[r2SCAN+rVV10 on rescaled r2SCAN geometries] Ni3Si (nickel silicide) (Pm-3m, cubic), H bound to the Si vacancy (remark: not checked against measurements): log₁₀ cv for 50% H trapping at 100 °C (cv in vacancies per host atom) = -6.4, log₁₀ cv for 50% H trapping at 400 °C (cv in vacancies per host atom) = -4.2, log₁₀ cv for 50% H trapping at 800 °C (cv in vacancies per host atom) = -3.2
[PBEsol on rescaled r2SCAN geometries] Ta2AlC (tantalum aluminum carbide) (P63/mmc, hexagonal), H bound to the Al vacancy (remark: not checked against measurements): log₁₀ cv for 50% H trapping at 100 °C (cv in vacancies per host atom) = -15.6, log₁₀ cv for 50% H trapping at 400 °C (cv in vacancies per host atom) = -8.7, log₁₀ cv for 50% H trapping at 800 °C (cv in vacancies per host atom) = -5.5